Compound & Space group & Case & Theory & Remark & Result \\
\hline
Pd2Si (dipalladium silicide) & P-62m, hexagonal & Si-rich by 0.2 at.% & RPBE + dilute-defect thermodynamics & the same calculation in r2SCAN missed its lab check on diffusion in compounds; the crystal distorts easily, so it may depend on the cell & total effective activation energy (vacancy formation plus migration) for diffusion perpendicular to the c axis by Pd vacancies at 300 °C 1.40 eV; effective activation energy for Pd interstitial-mediated diffusion in the basal plane at 300 °C (formation + migration) 1.09 eV \\
amorphous In-Zn-O with In:Zn = 1:5 & - & O atom (bonded to 2 In and 2 Zn at 1.97 to 2.23 Å), quenched structure 1, no defects & LAK on r2SCAN geometries & such values missed their lab check; a learned potential made the glass & ¹⁷O quadrupole coupling constant (C_Q) -1.56 MHz \\
methylated amorphous SiO2 with 2.8 × 10¹⁴ Si-CH3/cm² and 1.4 × 10¹⁴ OH/cm² (SiOCH model) & - & reaction O-H* + SiH2I2 → O-SiH2I* + HI at a full inhibitor layer of (dimethylamino)trimethylsilane (bound by SiMe3(NMe2) + H* → SiC3H9* + C2H7N; 0.7 per nm²), 1.45 nm² supercell, gas pressure 10 Pa & transition-state theory on rev-vdW-DF2//r2SCAN+rVV10 & not checked against measurements; one patch of a glass that a learned potential made; the slab may have a lower form; with estimated vibrations & base-10 logarithm of the per-site net rate in s⁻¹ at 250 °C, assuming no competing reactions -9.8; base-10 logarithm of the per-site net rate in s⁻¹ at 400 °C, assuming no competing reactions -7.9; base-10 logarithm of the per-site net rate in s⁻¹ at 550 °C, assuming no competing reactions -6.6 \\
an O vacancy with added H near the interface of amorphous Al2O3 on amorphous InGa3Zn2O8 & - & 0.4 Å into the amorphous Al2O3 from interface 2 & hybrid DFT (HSE06) & one site in one model; the passivant doesn't stay bonded at the defect & net magnetic moment (spin only) in charge state +3 0.00 Bohr magnetons; length of the shortest bond formed by the H atom, with O, charge state +3 0.975 Å; IAO charge of the H atom, charge state +3 0.37 e \\
clean Ru(0001) & - & reaction HfCp(NMe2)3 → C11H22HfN3* + H* (by C-H scission; HfCp(NMe2)3 = (cyclopentadienyl)tris(dimethylamido)hafnium) at a full inhibitor layer of benzaldehyde (bound by benzaldehyde → C7H5O* + ½ H2; 2.5 per nm²), slab cell with a surface area of 1.57 nm² & r2SCAN+rVV10 & - & interatomic distance between the reacting carbon and hydrogen atoms at the transition state 1.75 Å; interatomic distance between the reacting hydrogen and ruthenium atoms at the transition state 1.75 Å; interatomic distance between the reacting carbon and ruthenium atoms at the transition state 3.40 Å \\
YF⁻ formation by electron attachment to gas-phase YOF with loss of a neutral oxygen atom & - & - & B2GP-PLYP-D3(BJ)//ωB97X-D3(BJ) & not checked against measurements & thermodynamic threshold energy at 0 K 6.04 eV \\
H elimination from cyclo[CH2CH2CH2CHCHCH]* on Ir(111) to give chd* + H* & - & chd: 1,3-cyclohexadiene & RPBE//rev-vdW-DF2 & - & activation barrier relative to the adsorbed reactant 0.68 eV \\
rutile magnesium difluoride & - & O interstitial & r2SCAN with HSE06 band edges & a lower state may be missing; the guest may have taken a host atom's site & q_min (lowest stable charge state) -2 e \\